First-principles data

Al5Co4Mn [#123] was studied in DFT (LDA), where its calculated band-gap energy equals 0.0 eV.
Al_B in Pd9Ca3B2Ge [#164] (1 of 4 replaced) was studied in DFT (r2SCAN), where its cell parameter a equals 5.770 Å, its c-axis lattice parameter equals 9.272 Å, its average bond length at the dopant site (6 nearest neighbors) equals 2.494 Å and its volumetric strain based on volume per atom equals 4.805 %.
Within HISS, neutral Ga_Zr (9-fold site) in Ga3Cu2Zr2 [#11] (28-atom supercell) is found to have an average DOS within approximately ±0.4 eV of the Fermi level of 0.280 states/eV per atom.
Within DFT (r2SCAN), a (001) film of InTi3 (thickness ≈ 10 Å, indexed as {10-10} in the underlying hexagonal cell) is found to have a vacuum work function of 4.1 eV.
the AlY3Se2(001) surface [#71] (6.3 Å thick layer) was studied in r2SCAN+rVV10 (remark: doubtful: it includes the strain energy of another functional's geometry), where its surface formation energy equals 1.3 J/m².
the WYN2(001) surface [#62] (5.2 Å thick layer) was studied in BEEF-vdW (remark: doubtful: it includes the strain energy of another functional's geometry), where its surface formation energy equals 2.5 J/m².
A neutral Cu interstitial in BaAlGeF [P4/nmm] (32-atom cell) was studied in DFT (PBEsol) (remark: doubtful), where its cell spin magnetic moment equals 0.286 Bohr magnetons and its maximum local spin moment equals 0.024 Bohr magnetons.
Within PET-OMat-S (machine-learned potential), SrMo15 [Cmmm] (middle pair) is found to have a pair association energy (negative favors association) of -0.179 eV.